Calculated properties

ScIrRhGa [F-43m], on the lattice of ScIrCoGa by r²SCAN -> mean distance to the nearest neighbour 2.637 Å, mean distance from the Rh site to its 8 nearest neighbours 2.637 Å
CaN2Cl2 [C2/m], +2.4% biaxial strain in the (001) plane, other dimensions held by HSE06+D3 -> mean distance to the nearest neighbour 2.106 Å, shortest distance from N to its first shell of neighbours 1.102 Å, longest distance from N to its first shell of neighbours 1.102 Å
gamma-TeO2, +3% shear strain between [010] and [001] by r²SCAN -> mean distance to the nearest neighbour 1.875 Å, shortest distance from O to its first shell of neighbours 1.855 Å, longest distance from O to its first shell of neighbours 2.083 Å
NaCdI3 [C2/m], on the lattice of AgCdI3 by rVV10 -> mean distance to the nearest neighbour 2.939 Å, mean distance from the Na site to its 4 nearest neighbours 2.978 Å
RuCoNiAl3 [P4mm], +2% biaxial strain in the (001) plane, other dimensions held by r²SCAN -> mean distance to the nearest neighbour 2.529 Å, shortest distance from Al to its first shell of neighbours 2.498 Å, longest distance from Al to its first shell of neighbours 2.987 Å
TaRuC [P-62m], on the lattice of ZrRuC by r²SCAN -> mean distance to the nearest neighbour 2.373 Å, mean distance from the Ta site to its 11 nearest neighbours 2.677 Å
Rb2AlF6 [P-3m1], on the lattice of K2AlF6 by GGA-PBEsol -> mean distance to the nearest neighbour 2.023 Å, mean distance from the Rb site to its 12 nearest neighbours 2.860 Å
MgHf3N4 [Pm-3m], +2.4% shear strain between [001] and [110] by r²SCAN -> mean distance to the nearest neighbour 2.243 Å, shortest distance from N to its first shell of neighbours 2.243 Å, longest distance from N to its first shell of neighbours 2.243 Å
Ru3Zn [P4/mmm], on the lattice of Co3Zn by r²SCAN -> mean distance to the nearest neighbour 2.511 Å, mean distance from the Ru site to its 12 nearest neighbours 2.533 Å
Ga2Al2B3P7 [I-4m2], on the lattice of Ga2Al2B3As7 by r²SCAN -> mean distance to the nearest neighbour 2.254 Å, mean distance from the P site to its 4 nearest neighbours 2.304 Å
TiTa3Si2 [Fmm2], +1.5% biaxial strain in the (001) plane, other dimensions held by r²SCAN -> mean distance to the nearest neighbour 2.615 Å, shortest distance from Ti to its first shell of neighbours 2.656 Å, longest distance from Ti to its first shell of neighbours 3.341 Å
KBa2BiO [P4/mmm], on the lattice of KBa2SbO by HSE06 -> mean distance to the nearest neighbour 2.888 Å, mean distance from the Bi site to its 12 nearest neighbours 3.786 Å
HfAl2Mn3 [P4/mmm], +3.6% shear strain between [100] and [001] by r²SCAN -> mean distance to the nearest neighbour 2.645 Å, shortest distance from Hf to its first shell of neighbours 2.827 Å, longest distance from Hf to its first shell of neighbours 3.288 Å
Ca6Al2C [C2/m], on the lattice of Ca6Al2O by GGA-PBEsol -> mean distance to the nearest neighbour 2.561 Å, mean distance from the C site to its 6 nearest neighbours 2.366 Å
ordered Hg0.4Zn0.6S0.8Se0.2 [Imm2], on the lattice of Cd2Zn3S4Se by r²SCAN -> mean distance to the nearest neighbour 2.395 Å, mean distance from the Hg site to its 4 nearest neighbours 2.568 Å
Zr4CN [I-4m2], on the lattice of Ti4CN by r²SCAN -> mean distance to the nearest neighbour 2.091 Å, mean distance from the Zr site to its 3 nearest neighbours 2.117 Å
ZrHfNiSi3 [Amm2], on the lattice of ZrTiNiSi3 by r²SCAN -> mean distance to the nearest neighbour 2.529 Å, mean distance from the Hf site to its 10 nearest neighbours 2.672 Å
BaSnO3 [R-3c] by GGA-PBEsol (remark: doubtful: the cell may not be fully relaxed) -> mean distance to the nearest neighbour 2.228 Å, mean distance from Ba to its 3 nearest neighbours 2.897 Å
CuAlGaS3Br [Cm], +1.5% shear strain between [001] and [010] by r²SCAN -> mean distance to the nearest neighbour 2.264 Å, shortest distance from Al to its first shell of neighbours 2.255 Å, longest distance from Al to its first shell of neighbours 2.300 Å
B5N3PAs [Imm2], +1.5% shear strain between [001] and [100] by HSE06 -> mean distance to the nearest neighbour 1.712 Å, shortest distance from P to its first shell of neighbours 1.844 Å, longest distance from P to its first shell of neighbours 1.887 Å
4H-GaSe, +2% uniaxial strain along [11-20], other dimensions held by r2SCAN+D3(BJ) -> mean distance to the nearest neighbour 2.446 Å, shortest distance from Ga to its first shell of neighbours 2.433 Å, longest distance from Ga to its first shell of neighbours 2.472 Å
SrGaB2O6 [R-3], +1% biaxial strain in the (0001) plane, other dimensions held by r²SCAN -> mean distance to the nearest neighbour 1.552 Å, shortest distance from Ga to its first shell of neighbours 1.985 Å, longest distance from Ga to its first shell of neighbours 1.985 Å
NiAuPb2 [P-3m1], -3.6% biaxial strain in the (10-10) plane, other dimensions held by r²SCAN -> mean distance to the nearest neighbour 2.629 Å, shortest distance from Pb to its first shell of neighbours 2.700 Å, longest distance from Pb to its first shell of neighbours 2.884 Å
MnFePtGa [F-43m], on the lattice of MnFeNiGa by GGA-PBEsol -> mean distance to the nearest neighbour 2.453 Å, mean distance from the Pt site to its 8 nearest neighbours 2.453 Å
MgAgZn [I4mm], on the lattice of MgRhZn by r²SCAN -> mean distance to the nearest neighbour 2.657 Å, mean distance from the Ag site to its 14 nearest neighbours 2.861 Å
Rb2LiScF6 [Fm-3m], on the lattice of Rb2LiGaF6 by r²SCAN -> mean distance to the nearest neighbour 2.192 Å, mean distance from the Sc site to its 6 nearest neighbours 2.013 Å
WTe2 [R3m], +3% biaxial strain in the (0001) plane, other dimensions held by r2SCAN+rVV10 -> mean distance to the nearest neighbour 2.749 Å, shortest distance from W to its first shell of neighbours 2.749 Å, longest distance from W to its first shell of neighbours 2.750 Å
TaRuBi [F-43m], on the lattice of TaRuSb by r²SCAN -> mean distance to the nearest neighbour 2.666 Å, mean distance from the Bi site to its 4 nearest neighbours 2.666 Å
AgGa3As2Se2 [P-4m2], on the lattice of AgAl3As2Se2 by r²SCAN -> mean distance to the nearest neighbour 2.468 Å, mean distance from the Ga site to its 4 nearest neighbours 2.446 Å
ordered LiSe0.75S0.25 [P3m1], +5.4% shear strain between [0001] and [11-20] by HSE06 -> mean distance to the nearest neighbour 2.469 Å, shortest distance from Li to its first shell of neighbours 2.480 Å, longest distance from Li to its first shell of neighbours 2.979 Å
CaZnAsH [R-3m], on the lattice of CaZnPH by GGA-PBEsol -> mean distance to the nearest neighbour 2.104 Å, mean distance from the As site to its 3 nearest neighbours 2.415 Å
Ti2N [Pnnm], on the lattice of Zr2N by GGA-PBEsol -> mean distance to the nearest neighbour 2.185 Å, mean distance from the Ti site to its 3 nearest neighbours 2.239 Å